First-principles data

| Formula | System | Theory | Remark | Result |
|---|---|---|---|---|
| AlN(10-10) surface with every topmost Al capped by one NH2 and every topmost N by one H | C atom (in C5H7O2, which has no bond to the surface; bonded to H and 2 C) of reacted acetylacetone (enol) (split into C5H7O2 (with no bond to the surface) and H (on N)), areal coverage of 1.08 per square nanometer | r2SCAN+rVV10 | other products may be lower | bond length C-H 1.08 Å; shortest bond length C-C 1.40 Å; longest bond length C-C 1.42 Å; height above the adsorbate-free surface's top heavy atom 2.6 Å |
| hydroxylated rutile SnO2(110), with 4.7 terminal OH and 4.7 bridging OH per nm² | C atom (in C2H6In; bonded to 3 H and In; one of 2 alike) of the adsorbed product of the step O-H* + InMe3 → O-InMe2* + CH4, coverage 0.78 per nm² | r2SCAN+rVV10 | the product may have lower forms | bond length C-H 1.09 Å; bond length C-In 2.15 Å; height above the adsorbate-free surface's top heavy atom 2.2 Å |
| α-cristobalite SiO2(101) surface with 4.9 OCH3 groups per nm² | C atom (in C3H9Si; bonded to 3 H and Si; one of 3 alike) of reacted SiMe3(NMe2) (split into C3H9Si (on O) and C3H9N (with CH3 from the slab, with no bond to the surface)), areal coverage of 0.61 per square nanometer | r2SCAN+rVV10 | other products may be lower | bond length C-H 1.09 Å; bond length C-Si 1.86 Å; height above the adsorbate-free surface's top heavy atom 0.5 Å |
| Si(100)-2×1 surface saturated with H–Si–Si–NH2 dimers, all oriented the same way within a row | C atom (in C2H6In; bonded to 3 H and In; one of 2 alike) of the adsorbed product of the step N-H* + InMe3 → N-InMe2* + CH4, areal coverage of 0.85 per square nanometer | r2SCAN+rVV10 | the product may have lower forms | bond length C-H 1.09 Å; bond length C-In 2.17 Å; height above the adsorbate-free surface's top heavy atom 2.4 Å |
| pristine (010) facet of Pnma NiSi (smallest lattice constant b) | C atom (bonded to 2 H, N and C; one of 2 alike) of intact adsorbed SiH3(NEt2), areal coverage of 0.89 per square nanometer | r2SCAN+rVV10 | the thin slab distorts; the surface is metastable, as it has a lower form | bond length C-H 1.09 Å; bond length C-N 1.50 Å; bond length C-C 1.52 Å; height above the adsorbate-free surface's top heavy atom 2.5 Å |
| bare (010)-oriented β-Ga2O3 surface | C atom (bonded to 3 H and C) of intact adsorbed acetic acid, areal coverage of 0.73 per square nanometer | r2SCAN+rVV10 | the surface is metastable, as it has a lower form; at best metastable, as a reacted form is lower; a bond of the surface opens | bond length C-H 1.09 Å; bond length C-C 1.51 Å; height above the adsorbate-free surface's top heavy atom 2.3 Å |
| bare (0001)-oriented β-Si3N4 surface | C atom (bonded to 3 H and Al) of intact adsorbed AlMe2(OiPr), areal coverage of 0.67 per square nanometer | r2SCAN+rVV10 | the surface is metastable, as it has a lower form; at best metastable, as a reacted form is lower | bond length C-H 1.09 Å; bond length C-Al 1.92 Å; height above the adsorbate-free surface's top heavy atom 3.0 Å |
| hydroxylated (001) face of anatase-phase TiO2 bearing 4.7 terminal OH groups per square nanometer | C atom (in CH3O3S; bonded to 3 H and S) of the adsorbed product of the step OH* + MeSO3H → O3SMe* + H2O, areal coverage of 0.78 per square nanometer | r2SCAN+rVV10 | the real surface's full reconstruction is left out; the product may have lower forms | bond length C-H 1.09 Å; bond length C-S 1.76 Å; height above the adsorbate-free surface's top heavy atom 1.9 Å |
| bare (001) surface of C54-TiSi2 | C atom (bonded to 3 H and C; one of 6 alike) of intact adsorbed Ti(OiPr)4, areal coverage of 0.64 per square nanometer | r2SCAN+rVV10 | the thin slab distorts; the surface is metastable, as it has a lower form | bond length C-H 1.09 Å; bond length C-C 1.51 Å; height above the adsorbate-free surface's top heavy atom 4.2 Å |
| hexagonal La2O3(0001) hydroxylated to 10.0 OH groups/nm² | C atom (in C2H5Al; bonded to 3 H and C) of the adsorbed product of the step O-H* + O-AlEt2* → (O)2AlEt* + C2H6 (earlier: AlEt3 monomer binds at O-H and loses Et as C2H6), areal coverage of 0.83 per square nanometer | r2SCAN+rVV10 | one of several forms of this termination; the surface is metastable, as it has a lower form; the product may have lower forms | bond length C-H 1.10 Å; bond length C-C 1.54 Å; height above the adsorbate-free surface's top heavy atom 2.4 Å |
| (100)-oriented Si0.5Ge0.5 with a bare surface (tilted dimers, p(2×2) superstructure) | C atom (in CH3In; bonded to 3 H and In) of reacted InMe3 (split into CH3In (on Ge and Si), CH3 (on Ge) and CH3 (on Si)), areal coverage of 0.82 per square nanometer | r2SCAN+rVV10 | one random arrangement of the alloy; other products may be lower | bond length C-H 1.09 Å; bond length C-In 2.17 Å; height above the adsorbate-free surface's top heavy atom 2.4 Å |
| a-HfO2 (6.7 OH/nm²) | C atom (bonded to 3 H and C) of intact adsorbed HNEtMe, areal coverage of 0.84 per square nanometer | r2SCAN+rVV10 | one small patch, and a learned potential made the glass | bond length C-H 1.09 Å; bond length C-C 1.51 Å; height above the adsorbate-free surface's top heavy atom 0.0 Å |
| hydroxylated α-Al2O3(0001), with 15.3 bridging OH per nm² | C atom (in a molecule with no bond to the surface; bonded to 3 H and Si; one of 2 alike) of intact adsorbed SiMe2(NMe2)2, coverage 0.73 per nm² | r2SCAN+rVV10 | - | bond length C-H 1.09 Å; bond length C-Si 1.86 Å; height above the adsorbate-free surface's top heavy atom 3.3 Å |
| bare Ru(0001) surface | C atom (bonded to H, 2 C and Ru; one of 5 alike) of intact adsorbed RuCp2, areal coverage of 0.99 per square nanometer | r2SCAN+rVV10 | partly dissociated, with a bond stretched by over 18% | bond length C-H 1.08 Å; shortest bond length C-C 1.42 Å; longest bond length C-C 1.44 Å; bond length C-Ru 2.23 Å; height above the adsorbate-free surface's top heavy atom 4.2 Å |
| bare Mo(110) surface | C atom (in C4H11NSi; bonded to 3 H and C) of reacted SiH3(NEt2) (split into C4H11NSi (on Mo) and 2 × H (on Mo)), areal coverage of 0.89 per square nanometer | r2SCAN+rVV10 | other products may be lower | bond length C-H 1.09 Å; bond length C-C 1.52 Å; height above the adsorbate-free surface's top heavy atom 4.7 Å |
| bare Cu(111) surface | C atom (bonded to 3 H and C; one of 4 alike) of intact adsorbed SiH2(NEt2)2, areal coverage of 0.67 per square nanometer | r2SCAN+rVV10 | - | bond length C-H 1.09 Å; bond length C-C 1.52 Å; height above the adsorbate-free surface's top heavy atom 4.9 Å |
| bare Co(0001) surface | C atom (bonded to H and 2 C, and to Co of the surface; C-C 1.43 to 1.44 Å, C-surface Co 2.36 Å; one of 2 alike) of intact adsorbed PhSH, areal coverage of 1.19 per square nanometer | r2SCAN+rVV10 | at best metastable, as a reacted form is lower | bond length C-H 1.09 Å; height above the adsorbate-free surface's top heavy atom 2.0 Å |
| bare diamond(100), with symmetric dimers (2×1) | C atom (bonded to H and 2 C, and to C of the surface) of intact adsorbed acetylacetone (enol), areal coverage of 0.99 per square nanometer | r2SCAN+rVV10 | at best metastable, as a reacted form is lower | bond length C-H 1.09 Å; bond length C-C 1.57 Å; bond length C-C (to the surface) 1.59 Å; height above the adsorbate-free surface's top heavy atom 1.6 Å |